Calculated properties

Crystal & Symmetry & System & Functional & Maximum spin magnetic moment on a single atom [Bohr magnetons] & Energy difference ΔE with respect to the unstrained lattice [meV atom⁻¹] & Average in-plane stress (tensile positive) [GPa] \\
\hline
ZnMn3O7 & R-3 & -2% biaxial strain in the (0001) plane & DFT (PBEsol) & 2.374 & 9.981 & -7.145 \\